First-principles data

With diffusion Monte Carlo on cohesion (with LDA's fixed nodes, against r2SCAN), we obtain for Ba3(BO3)As (space group P63/mmc) a cohesive energy correction ΔE_coh from diffusion quantum Monte Carlo of -0.02 eV per atom.
With diffusion Monte Carlo on cohesion (with LDA's fixed nodes), we obtain for palmierite-type Ba3Nb2O8 an atomisation energy per atom calculated with diffusion QMC of 6.29 eV per atom.